Computed values

RbAgCdTe2 (space group Pnma), (102) surface | r2SCAN+rVV10 | surface energy: 0.38 J/m^2
Ge₂MoN₄ (space group P6₃/mmc, No. 194) | r²SCAN | net magnetization: 0.00 μ_B/atom
Mg2In3AlO8 (space group C2/m) | r²SCAN | V/N: 11.7 A^3/atom
MgAl₃As₃Te (space group Pmn2₁, No. 31) | r²SCAN | shear modulus μ: 31 GPa | tensile modulus: 79 GPa
LiPd₂ (space group R-3m, No. 166) | rev-vdW-DF2 | net magnetization: 0.00 μ_B/atom
CsLuGeO₄ (space group Pna2₁, No. 33) | r2SCANh | theoretical smallest direct band-gap energy Eg,dir: 5.07 eV | ρ_calc: 5.09 g/cc | decomposition energy (negative if stable): 73 meV/atom
CaCrP₂O₇ (space group Cc, No. 9) | r2SCAN+U (remark: the magnetic order is undecided) | maximum atomic magnetic moment μ_max: 3.14 μ_B | saturation magnetisation μ_0M_s: 0.34 T | lowest energy among non-FM spin configurations, referenced to FM: 0.0 meV per magnetic atom
Ru₇Pd₅As₃₆ (space group P-3, No. 147) | r²SCAN | direction-averaged CLTE at 300 K (full QHA with r2SCAN): 7.9 10⁻⁶/K | proportion of the positive part of the thermal expansion coefficient α at 300 K cancelled by phonons with Grüneisen parameter γ < 0, from the r2SCAN functional: 0.00 %